Simulation summary

Within r2SCAN meta-GGA, a (11-20) slab of YVN2 [P6_3/mmc] (6.1 Å thick film) is found to have a surface energy of 1.87 J/m².
FeCo2Ni2 [I4mm] was studied in HSE06 hybrid DFT, where its electronic DOS in a window of about ±0.2 eV centered on the Fermi energy equals 0.380 states/eV per atom, its degree of spin polarisation around EF equals -47.15 % and its largest on-site spin moment equals 3.108 Bohr magnetons.